When RhNi4 (I4/m) is calculated with r²SCAN+rVV10, the electronic DOS in a window of about ±0.2 eV centered on the Fermi energy is 1.069 states/eV per atom, the spin polarisation of the electronic states near the Fermi level is -73.28 % and the highest spin magnetic moment among all atomic sites is 0.847 Bohr magnetons.
When cubic Co7Pt (Fm-3m, No. 225) is calculated with DFT-LDA, the electronic DOS in a window of about ±0.4 eV centered on the Fermi energy is 1.276 states/eV per atom, the spin polarisation of the electronic states near the Fermi level is -54.62 % and the highest spin magnetic moment among all atomic sites is 1.791 Bohr magnetons.
When a (010)-oriented orthorhombic Cu3InO2 surface (Cmce, No. 64) (11.0 Å thick film) is calculated with HISS, the theoretical bandgap energy is 1.14 eV.
When Au substituting for Pd in MgPtPd2 (P4/mmm) (1 in 16) is calculated with hybrid DFT (HSE06), the electronic DOS in a window of about ±0.4 eV centered on the Fermi energy is 0.573 states/eV per atom.
When a (0001)-oriented hexagonal Ag3CuIn3 surface (P63/mmc, No. 194) (11.2 Å thick film) is calculated with PET-OMAD-S (machine-learned potential), the surface energy γ is 0.85 J m⁻².
When gallium replacing silicon (Ga_Si) in trigonal Mg3O8Si2Zn (P-3m1, No. 164) (1 of 6 replaced) is calculated with mTASK, the theoretical largest eigenvalue gap in the neighborhood of the Fermi level is 6.190 eV and the theoretical energy separation between the highest filled and lowest empty states is 0.000 eV.
When tellurium replacing arsenic (Te_As) (site 4 of 4) in monoclinic Al4As4GaP (Cm, No. 8) (1 of 16 replaced) is calculated with DFT (r2SCAN), the theoretical largest eigenvalue gap in the neighborhood of the Fermi level is 1.673 eV and the theoretical energy separation between the highest filled and lowest empty states is 0.000 eV.
When a (100)-oriented monoclinic Hf2ScZn9 surface (C2/m, No. 12) (12.5 Å thick film) is calculated with MS0, the electronic DOS in a window of about ±0.2 eV centered on the Fermi energy is 0.616 states/eV per atom.